DFT results

We ran transition-state theory on HSE06-D3(BJ)//r²SCAN+rVV10 with a ωB97M-V cluster correction on the etch step (*Si)3SiCl + NH3(g) → (*Si)3Si(NH2) + HCl(g) (NH3 replacing Cl) on Si(111), with one Cl on each top Si atom (1.15 nm² cell) (remark: r2SCAN+rVV10 missed its lab check on barriers) and found that its log₁₀[r(1 Torr, 25 °C)/s⁻¹] for reaction from the gas phase (r per free site) is -14.7, its log₁₀[r(1 Torr, 250 °C)/s⁻¹] for reaction from the gas phase (r per free site) is -7.8, its log₁₀[r(1 Torr, 600 °C)/s⁻¹] for reaction from the gas phase (r per free site) is -4.1 and its log10 of the elementary-step rate constant in s⁻¹ from the adsorbed state at T = 25 °C is -8.1.

We ran transition-state theory on RPBE//r²SCAN+rVV10 on the ligand transfer F* + HCOOH → HCOO* + HF, which hands HCOO to a top Hf atom (originally bonded to 6 F) on amorphous form of HfF<sub>4</sub> (1.39 nm² cell) (remark: r2SCAN+rVV10 missed its lab check on barriers; a lower path may exist; one site of one small amorphous model) and found that its log10 of the rate of passing over the activation barrier in s⁻¹ per available site, gas reactant at 1 Torr, 350 °C is -9.2, its log10 k<sub>ads</sub>→TS (s⁻¹) at 150 °C, adsorbed state as reactant is -7.9, its log10 k<sub>ads</sub>→TS (s⁻¹) at 250 °C, adsorbed state as reactant is -3.9 and its log10 k<sub>ads</sub>→TS (s⁻¹) at 350 °C, adsorbed state as reactant is -1.2.